DFT (r2SCAN) predicts that Ag8Ta3Nb4AsO24(1 1 4) (No. 139) (remark: perhaps lowered by a distortion) has a surface formation energy of 0.85 J/m^2.